Computed values

1. indium gallium oxide (amorphous, 3 In per 1 Ga), In atom (neighbours O at 2.00, 2.04, 2.10 and 2.14 Å; nearest metal Ga at 3.25 Å; 2.12 Å from the defect) at an O vacancy (charge +2; the missing O was bonded to 3 In and 1 Ga; nearest metals In at 2.1 Å, In at 2.2 Å, In at 2.6 Å, Ga at 2.6 Å and In at 3.6 Å): HSE06 ΔSCF on r2SCAN geometries (remark: not checked against measurements; a learned potential made the glass; without the cell's charged background, about 0.2 eV higher per unit of positive charge) core-level In 3d binding-energy shift (relative to its element's mean in the defect-free film) 0.52 eV
2. amorphous oxide with a metal composition of In:Ga:Zn = 3:2:1, In atom (with a share of the trapped electrons; neighbours O at 2.15, 2.25, 2.37 and 2.55 Å; nearest metal In at 3.16 Å; 2.63 Å from the defect) at interstitial H (charge -1; as a hydroxyl; nearest metals In at 2.6 Å, Ga at 2.6 Å, In at 2.6 Å, In at 2.6 Å and Ga at 2.9 Å): r2SCAN ΔSCF (remark: not checked against measurements; a learned potential made the glass; it may ionize in a larger cell; metals trap two of the electrons, and in HSE06 such forms are almost never as stable as charge +1; without the cell's charged background, about 0.2 eV higher per unit of positive charge) core-level In 3d binding-energy shift (relative to its element's mean in the defect-free film) -0.70 eV
3. amorphous oxide with a metal composition of In:Ga:Zn = 3:1:1, In atom (neighbours O at 2.09, 2.11, 2.12, 2.16, 2.19 and 2.29 Å; nearest metal Zn at 3.25 Å; 2.58 Å from the defect) at interstitial H (charge +1; as a hydroxyl; nearest metals In at 2.6 Å, In at 2.6 Å, In at 2.6 Å, Ga at 2.7 Å and In at 2.8 Å): LAK ΔSCF on r2SCAN geometries (remark: not checked against measurements; a learned potential made the glass; includes a lasting rearrangement of the glass; without the cell's charged background, about 0.2 eV higher per unit of positive charge) core-level In 3d binding-energy shift (relative to its element's mean in the defect-free film) 0.04 eV
4. amorphous In$_{2}$O$_{3}$ capped with amorphous HfO$_{2}$, In atom (bonded to 5 O at 2.07 to 2.24 Å; 3.1 Å from the defect's centre; 3.3 Å into the amorphous In2O3 from the interface) at an O vacancy with added N (charge +4; spin moment 1 μB; 0.3 Å into the amorphous In2O3 from the interface) in a stack: PBEsol ΔSCF on HSE06 geometries (remark: atoms' shifts narrowly missed their lab check; one small model of the interface; the mean of any spin-split line; includes a wider rearrangement of the stack; atoms move off their sites) core-level In 3d binding-energy shift (relative to the mean line inside the amorphous In2O3 without the defect) 0.35 eV
5. indium zinc oxide (amorphous, 1 In per 2 Zn), In atom (with a share of the trapped electrons; neighbours O at 2.16, 2.21, 2.23 and 2.26 Å; nearest metal Zn at 2.63 Å; 2.59 Å from the defect) at interstitial H (charge -1; as a hydroxyl; nearest metals Zn at 2.4 Å, Zn at 2.4 Å, Zn at 2.4 Å, Zn at 2.4 Å and In at 2.5 Å): HSE06 ΔSCF on r2SCAN geometries (remark: not checked against measurements; a learned potential made the glass; it may ionize in a larger cell; metals trap two of the electrons, and in HSE06 such forms are almost never as stable as charge +1; without the cell's charged background, about 0.2 eV higher per unit of positive charge) core-level In 3d binding-energy shift (relative to its element's mean in the defect-free film) -0.69 eV
6. indium gallium oxide (amorphous, 2 In per 1 Ga), In atom (with a share of the trapped electrons; neighbours O at 2.16, 2.18, 2.25, 2.39 and 2.46 Å; nearest metal In at 2.81 Å; 3.01 Å from the defect) at interstitial H (charge -1; as a hydroxyl; nearest metals Ga at 2.4 Å, In at 2.5 Å, In at 2.6 Å, In at 2.6 Å and In at 2.9 Å): HSE06 ΔSCF on r2SCAN geometries (remark: not checked against measurements; a learned potential made the glass; it may ionize in a larger cell; metals trap two of the electrons, and in HSE06 such forms are almost never as stable as charge +1; without the cell's charged background, about 0.2 eV higher per unit of positive charge) core-level In 3d binding-energy shift (relative to its element's mean in the defect-free film) -0.42 eV
7. amorphous oxide with a metal composition of In:Ga:Zn = 2:1:3, In atom (neighbours O at 2.09, 2.12, 2.17 and 2.19 Å; H at 1.80 Å; nearest metal In at 3.29 Å; 1.8 Å from the defect) at an O vacancy holding one H (charge -1; as H on metal; the missing O was bonded to 3 In and 1 Zn; nearest metals In at 2.0 Å, Zn at 2.4 Å, In at 2.4 Å, In at 2.5 Å and Zn at 2.9 Å): LAK ΔSCF on r2SCAN geometries (remark: not checked against measurements; a learned potential made the glass; metals trap two of the electrons, and in HSE06 such forms are almost never as stable as charge +1; includes a lasting rearrangement of the glass; without the cell's charged background, about 0.2 eV higher per unit of positive charge) core-level In 3d binding-energy shift (relative to its element's mean in the defect-free film) 0.39 eV
8. zinc blende InP, Cd$_{\mathrm{In}}$-P$_{\mathrm{In}}$ complex, charge +1, atom: In with 4 P at 2.54 to 2.66 Å, 4.1 Å from the defect: HSE06 ΔSCF on r2SCAN geometries (remark: such values missed their lab check, which had only other elements; one k-point can split like atoms by about 0.3 eV) core-level In 3d binding-energy shift (relative to the perfect crystal) 0.41 eV
9. amorphous In-Ga oxide (In:Ga = 1:5), In atom (with a share of the trapped electrons; neighbours O at 2.16, 2.19, 2.48 and 2.56 Å; nearest metal Ga at 2.61 Å; 1.82 Å from the defect) at an O vacancy with one H 3.2 Å away (charge -1; as H on metal; the missing O was bonded to 3 Ga; the metals nearest to the vacant site are Ga at 1.6 Å, In at 1.8 Å, Ga at 2.1 Å, Ga at 3.1 Å and Ga at 3.4 Å): LAK ΔSCF on r2SCAN geometries (remark: not checked against measurements; a learned potential made the glass; metals trap two of the electrons, and in HSE06 such forms are almost never as stable as charge +1; without the cell's charged background, about 0.2 eV higher per unit of positive charge) core-level In 3d binding-energy shift (relative to its element's mean in the defect-free film) -0.59 eV
10. indium zinc oxide (amorphous, 5 In per 1 Zn), In atom (with a share of the trapped electrons; neighbours O at 2.13, 2.15, 2.34 and 2.54 Å; nearest metal In at 2.93 Å; 1.7 Å from the defect) at an O vacancy holding one H (charge -1; as H on metal; the missing O was bonded to 3 In; nearest metals In at 1.7 Å, In at 1.9 Å, In at 2.3 Å, Zn at 3.0 Å and In at 3.8 Å): r2SCAN ΔSCF (remark: not checked against measurements; a learned potential made the glass; it may ionize in a larger cell; metals trap two of the electrons, and in HSE06 such forms are almost never as stable as charge +1; without the cell's charged background, about 0.2 eV higher per unit of positive charge) core-level In 3d binding-energy shift (relative to its element's mean in the defect-free film) -0.50 eV
11. amorphous In-Ga-Zn oxide (In:Ga:Zn = 4:2:3), In atom (with a share of the trapped electrons; neighbours O at 2.11, 2.12, 2.17 and 2.20 Å; nearest metal Zn at 2.60 Å; 2.17 Å from the defect) at an O vacancy with one H 3.7 Å away (charge -1; as H on metal; the missing O was bonded to 1 In, 1 Ga and 2 Zn; the metals nearest to the vacant site are Zn at 1.6 Å, In at 2.0 Å, In at 2.2 Å, Zn at 2.3 Å and Ga at 3.0 Å): HSE06 ΔSCF on r2SCAN geometries (remark: not checked against measurements; a learned potential made the glass; it may ionize in a larger cell; metals trap two of the electrons, and in HSE06 such forms are almost never as stable as charge +1; without the cell's charged background, about 0.2 eV higher per unit of positive charge) core-level In 3d binding-energy shift (relative to its element's mean in the defect-free film) -0.09 eV
12. amorphous oxide with a metal composition of In:Ga:Zn = 5:1:6, In atom (with a share of the trapped electrons; neighbours O at 2.14, 2.20, 2.24 and 2.36 Å; H at 2.03 Å; nearest metal In at 2.89 Å; 1.85 Å from the defect) at an O vacancy with one H 2.6 Å away (charge -1; as H on metal; the missing O was bonded to 2 In and 2 Zn; the metals nearest to the vacant site are In at 1.6 Å, In at 1.9 Å, Zn at 2.6 Å, Zn at 2.7 Å and Zn at 2.9 Å): LAK ΔSCF on r2SCAN geometries (remark: not checked against measurements; a learned potential made the glass; it may ionize in a larger cell; metals trap two of the electrons, and in HSE06 such forms are almost never as stable as charge +1; without the cell's charged background, about 0.2 eV higher per unit of positive charge) core-level In 3d binding-energy shift (relative to its element's mean in the defect-free film) -0.35 eV
13. amorphous oxide with a metal composition of In:Ga:Zn = 2:1:1, In atom (with a share of the trapped electrons; neighbours O at 2.10, 2.10, 2.21, 2.32 and 2.33 Å; nearest metal In at 2.89 Å; 2.29 Å from the defect) at an O vacancy (charge 0; the missing O was bonded to 3 In and 1 Zn; nearest metals In at 1.8 Å, Zn at 2.1 Å, In at 2.3 Å, In at 2.3 Å and Ga at 3.3 Å): LAK ΔSCF on r2SCAN geometries (remark: not checked against measurements; a learned potential made the glass) core-level In 3d binding-energy shift (relative to its element's mean in the defect-free film) -0.30 eV
14. low-density a-InGaZnO$_{4}$ (ρ = 5.53 g/cm³), In atom (neighbours O at 2.08, 2.13 and 2.26 Å; H at 1.69 Å; nearest metal Ga at 3.37 Å; 1.69 Å from the defect) at an O vacancy with one H 2.7 Å away (charge -1; as H on metal; the missing O was bonded to 2 In and 1 Zn; the metals nearest to the vacant site are Zn at 1.7 Å, In at 1.7 Å, In at 2.3 Å, Zn at 3.2 Å and In at 3.3 Å): HSE06 ΔSCF on r2SCAN geometries (remark: not checked against measurements; a learned potential made the glass; metals trap two of the electrons, and in HSE06 such forms are almost never as stable as charge +1; without the cell's charged background, about 0.2 eV higher per unit of positive charge) core-level In 3d binding-energy shift (relative to its element's mean in the defect-free film) -0.08 eV
15. amorphous oxide with a metal composition of In:Ga:Zn = 4:1:1, In atom (with a share of the trapped electrons; neighbours O at 2.10, 2.18, 2.21 and 2.39 Å; nearest metal In at 2.92 Å; 1.88 Å from the defect) at an O vacancy (charge 0; the missing O was bonded to 4 In; nearest metals In at 1.9 Å, In at 2.2 Å, In at 2.3 Å, In at 2.7 Å and In at 3.9 Å): r2SCAN ΔSCF (remark: not checked against measurements; a learned potential made the glass) core-level In 3d binding-energy shift (relative to its element's mean in the defect-free film) -0.25 eV
16. amorphous In-Zn oxide (In:Zn = 1:3), In atom (neighbours O at 2.07, 2.10, 2.17 and 2.21 Å; H at 1.82 Å; nearest metal Zn at 3.13 Å; 1.82 Å from the defect) at an O vacancy holding two H (charge 0; as two H on metals; the missing O was bonded to 1 In and 3 Zn; nearest metals In at 2.0 Å, Zn at 2.1 Å, Zn at 2.1 Å, Zn at 2.3 Å and In at 3.3 Å): LAK ΔSCF on r2SCAN geometries (remark: not checked against measurements; a learned potential made the glass) core-level In 3d binding-energy shift (relative to its element's mean in the defect-free film) -0.10 eV
17. amorphous oxide with a metal composition of In:Ga:Zn = 10:1:1, In atom (with a share of the trapped electrons; neighbours O at 2.16, 2.18 and 2.19 Å; nearest metal In at 3.20 Å; 1.82 Å from the defect) at an O vacancy (charge 0; the missing O was bonded to 4 In; nearest metals In at 1.8 Å, In at 2.0 Å, In at 2.4 Å, In at 2.7 Å and In at 3.9 Å): LAK ΔSCF on r2SCAN geometries (remark: not checked against measurements; a learned potential made the glass) core-level In 3d binding-energy shift (relative to its element's mean in the defect-free film) -0.28 eV
18. amorphous In$_{3}$GaZn$_{2}$O$_{8}$ capped with amorphous Al$_{2}$O$_{3}$, In atom (bonded to 4 O at 1.98 to 2.20 Å; 3.3 Å from the defect's centre; 6.7 Å into the amorphous In3GaZn2O8 from the other interface) at an O vacancy (charge 0; 6.8 Å into the amorphous In3GaZn2O8 from the interface) in a stack: r2SCAN ΔSCF on HSE06 geometries (remark: atoms' shifts narrowly missed their lab check; one small model of the interface; includes a wider rearrangement of the stack; atoms move off their sites) core-level In 3d binding-energy shift (relative to the same atom without the defect) 0.00 eV
19. amorphous oxide with a metal composition of In:Ga:Zn = 5:1:3, In atom (with a share of the trapped electrons; neighbours O at 2.12, 2.14, 2.31 and 2.56 Å; nearest metal In at 2.83 Å; 1.66 Å from the defect) at an O vacancy holding one H (charge -1; as H on metal; the missing O was bonded to 2 In and 2 Zn; nearest metals In at 1.7 Å, In at 2.0 Å, Zn at 2.3 Å, Zn at 2.9 Å and Ga at 3.6 Å): r2SCAN ΔSCF (remark: not checked against measurements; a learned potential made the glass; it may ionize in a larger cell; metals trap two of the electrons, and in HSE06 such forms are almost never as stable as charge +1; without the cell's charged background, about 0.2 eV higher per unit of positive charge) core-level In 3d binding-energy shift (relative to its element's mean in the defect-free film) -0.14 eV
20. amorphous oxide with a metal composition of In:Ga:Zn = 1:4:1, metal with a share of the trapped electrons at an O vacancy holding one H (charge -1; with two electrons trapped on metals): r2SCAN ΔSCF (remark: not checked against measurements; a learned potential made the glass; without the cell's charged background, about 0.2 eV higher per unit of positive charge; some sites may ionize in a larger cell; some sites include a lasting rearrangement of the glass; most sites are probably less stable than at charge +1) core-level In 3d binding-energy shift (relative to its element's mean in the defect-free film, lowest of 11 sites where that is In) -1.40 eV, core-level In 3d binding-energy shift (relative to its element's mean in the defect-free film, highest of 11 sites where that is In) 0.08 eV, core-level In 3d binding-energy shift (relative to its element's mean in the defect-free film, mean over the 5 sites where it's bonded to 4 O) -0.36 eV, core-level In 3d binding-energy shift (relative to its element's mean in the defect-free film, mean over the 3 sites where it's bonded to 5 O) -0.88 eV, core-level Zn 2p binding-energy shift (relative to its element's mean in the defect-free film, mean over 4 sites where that is Zn) -0.04 eV, core-level Zn 2p binding-energy shift (relative to its element's mean in the defect-free film, lowest of 4 sites where that is Zn) -0.51 eV
21. amorphous In-Zn oxide (In:Zn = 2:1), In atom (neighbours O at 2.01, 2.10, 2.11 and 2.13 Å; nearest metal In at 3.19 Å; 2.47 Å from the defect) at an O vacancy (charge +2; the missing O was bonded to 4 In; nearest metals In at 2.3 Å, In at 2.4 Å, In at 2.5 Å, In at 2.8 Å and Zn at 3.4 Å): HSE06 ΔSCF on r2SCAN geometries (remark: not checked against measurements; a learned potential made the glass; without the cell's charged background, about 0.2 eV higher per unit of positive charge) core-level In 3d binding-energy shift (relative to its element's mean in the defect-free film) 0.72 eV
22. amorphous oxide with a metal composition of In:Ga:Zn = 2:2:1, metal with a share of the trapped electrons at interstitial H (charge -1; with two electrons trapped on metals): LAK ΔSCF on r2SCAN geometries (remark: not checked against measurements; a learned potential made the glass; without the cell's charged background, about 0.2 eV higher per unit of positive charge; some sites may ionize in a larger cell; some sites aren't minima in HSE06; some sites include a lasting rearrangement of the glass; most sites are probably less stable than at charge +1) core-level In 3d binding-energy shift (relative to its element's mean in the defect-free film, mean over 40 sites where that is In) -0.41 eV, core-level In 3d binding-energy shift (relative to its element's mean in the defect-free film, lowest of 40 sites where that is In) -0.94 eV, core-level In 3d binding-energy shift (relative to its element's mean in the defect-free film, highest of 40 sites where that is In) 0.05 eV
23. amorphous oxide with a metal composition of In:Ga:Zn = 3:1:2, In atom (with a share of the trapped electrons; neighbours O at 2.12, 2.22 and 2.26 Å; nearest metal Zn at 3.05 Å; 1.47 Å from the defect) at an O vacancy with one H 2.8 Å away (charge -1; as H on metal; the missing O was bonded to 2 In, 1 Ga and 1 Zn; the metals nearest to the vacant site are In at 1.5 Å, In at 2.1 Å, Zn at 2.2 Å, Ga at 2.2 Å and Ga at 3.4 Å): r2SCAN ΔSCF (remark: not checked against measurements; a learned potential made the glass; metals trap two of the electrons, and in HSE06 such forms are almost never as stable as charge +1; without the cell's charged background, about 0.2 eV higher per unit of positive charge) core-level In 3d binding-energy shift (relative to its element's mean in the defect-free film) -0.17 eV
24. indium gallium oxide (amorphous, 1 In per 1 Ga), In atom (with a share of the trapped electrons; neighbours O at 2.05, 2.23, 2.31 and 2.41 Å; nearest metal In at 2.70 Å; 3.71 Å from the defect) at interstitial H (charge -1; as a hydroxyl; nearest metals Ga at 2.3 Å, Ga at 2.6 Å, In at 2.6 Å, In at 2.9 Å and Ga at 3.1 Å): HSE06 ΔSCF on r2SCAN geometries (remark: not checked against measurements; a learned potential made the glass; metals trap two of the electrons, and in HSE06 such forms are almost never as stable as charge +1; includes a lasting rearrangement of the glass; without the cell's charged background, about 0.2 eV higher per unit of positive charge) core-level In 3d binding-energy shift (relative to its element's mean in the defect-free film) -0.33 eV
25. cubic ZnSe, In$_{\mathrm{Zn}}$-V$_{\mathrm{Se}}$ complex, charge +1, atom: In with 3 Se at 2.83 to 2.84 Å and 3 Zn at 3.55 to 3.62 Å, part of the defect: PBEsol ΔSCF on r2SCAN geometries (remark: such values missed their lab check, which had only other elements) core-level In 3d binding-energy shift (relative to In on Zn's site at charge +1) -0.69 eV
26. amorphous oxide with a metal composition of In:Ga:Zn = 1:3:2, In atom (with a share of the trapped electrons; neighbours O at 2.08, 2.16, 2.24 and 2.35 Å; nearest metal Ga at 2.70 Å; 2.13 Å from the defect) at an O vacancy with one H 3.8 Å away (charge -1; as H on metal; the missing O was bonded to 3 Ga; the metals nearest to the vacant site are Ga at 1.4 Å, In at 2.1 Å, Zn at 2.4 Å, Ga at 3.3 Å and Ga at 3.4 Å): LAK ΔSCF on r2SCAN geometries (remark: not checked against measurements; a learned potential made the glass; metals trap two of the electrons, and in HSE06 such forms are almost never as stable as charge +1; without the cell's charged background, about 0.2 eV higher per unit of positive charge) core-level In 3d binding-energy shift (relative to its element's mean in the defect-free film) -0.22 eV
27. amorphous In$_{3}$GaZn$_{2}$O$_{8}$ capped with amorphous HfO$_{2}$, In atom (bonded to 5 O at 2.00 to 2.28 Å; 3.6 Å from the defect's centre; 2.9 Å into the amorphous In3GaZn2O8 from the interface) at N on O's site with added H (charge +5; spin moment 1 μB; 1.8 Å into the amorphous In3GaZn2O8 from the interface) in a stack: r2SCAN ΔSCF on HSE06 geometries (remark: atoms' shifts narrowly missed their lab check; one small model of the interface; the mean of any spin-split line; includes a wider rearrangement of the stack; atoms move off their sites) core-level In 3d binding-energy shift (relative to the same atom without the defect) 1.03 eV
28. CuAu-type In$_{0.5}$Ga$_{0.5}$As, point defect Te$_{\mathrm{As}}$, In and Ga in alternate (001) planes (the real alloy is mostly random), charge +1, atom: In with 3 As at 2.60 to 2.61 Å and 1 Te at 2.85 Å, 2.9 Å from the defect: PBEsol ΔSCF on r2SCAN geometries (remark: such values missed their lab check, which had only other elements; one k-point can split like atoms by about 0.3 eV) core-level In 3d binding-energy shift (relative to the perfect crystal) 0.39 eV
29. amorphous oxide with a metal composition of In:Ga:Zn = 2:1:2, In atom (with a share of the trapped electrons; neighbours O at 2.18 and 2.19 Å; nearest metal Zn at 3.06 Å; 3.56 Å from the defect) at interstitial H (charge -1; as a hydroxyl; nearest metals Zn at 2.4 Å, In at 2.5 Å, Zn at 2.6 Å, Zn at 3.0 Å and In at 3.0 Å): LAK ΔSCF on r2SCAN geometries (remark: not checked against measurements; a learned potential made the glass; it may ionize in a larger cell; metals trap two of the electrons, and in HSE06 such forms are almost never as stable as charge +1; includes a lasting rearrangement of the glass; without the cell's charged background, about 0.2 eV higher per unit of positive charge) core-level In 3d binding-energy shift (relative to its element's mean in the defect-free film) -0.52 eV
30. indium zinc oxide (amorphous, 1 In per 1 Zn), In atom (with a share of the trapped electrons; neighbours O at 2.18, 2.23, 2.25 and 2.60 Å; nearest metal In at 3.07 Å; 1.58 Å from the defect) at an O vacancy with one H 2.2 Å away (charge -1; as H on metal; the missing O was bonded to 2 In and 1 Zn; the metals nearest to the vacant site are In at 1.6 Å, In at 1.8 Å, Zn at 2.3 Å, In at 3.2 Å and In at 3.3 Å): HSE06 ΔSCF on r2SCAN geometries (remark: not checked against measurements; a learned potential made the glass; the structure isn't a minimum in HSE06; it may ionize in a larger cell; metals trap two of the electrons, and in HSE06 such forms are almost never as stable as charge +1; without the cell's charged background, about 0.2 eV higher per unit of positive charge) core-level In 3d binding-energy shift (relative to its element's mean in the defect-free film) -0.29 eV
31. amorphous oxide with a metal composition of In:Ga:Zn = 2:3:1, In atom (neighbours O at 2.11, 2.12, 2.12, 2.14, 2.25 and 2.29 Å; nearest metal Zn at 2.79 Å), melt-quench model no. 3, without defects: r2SCAN ΔSCF (remark: not checked against measurements; a learned potential made the glass) core-level In 3d binding-energy shift (relative to its element's mean in the defect-free film) -0.14 eV
32. amorphous oxide with a metal composition of In:Ga:Zn = 1:1:4, In atom (neighbours O at 2.08, 2.09, 2.12, 2.14 and 2.22 Å; nearest metal Zn at 2.96 Å), melt-quench model no. 5, without defects: HSE06 ΔSCF on r2SCAN geometries (remark: not checked against measurements; a learned potential made the glass) core-level In 3d binding-energy shift (relative to its element's mean in the defect-free film) -0.04 eV